First-principles data

Calculations on Ti3NbSn2C2 (P3m1) with r2SCAN yield a CIE 1976 lightness of 73, an a* (CIELAB colour) of -1, a b* value of -3 and a chroma in the CIE L*a*b* colour space of 3.
Calculations on NbS2 (R-3m) with r²SCAN+rVV10 yield a CIE 1976 lightness of 66, an a* (CIELAB colour) of 4, a b* value of 24 and a chroma in the CIE L*a*b* colour space of 24.
Calculations on Cu2TaGe (P4/mmm) with r2SCAN yield a CIE 1976 lightness of 74, an a* (CIELAB colour) of -2, a b* value of 0.00 and a chroma in the CIE L*a*b* colour space of 2.
With r2SCAN, we obtain for Ca3Ag8 (Im-3m) a CIE 1976 lightness of 89, an a* (CIELAB colour) of 1, a b* value of 3 and a chroma in the CIE L*a*b* colour space of 4.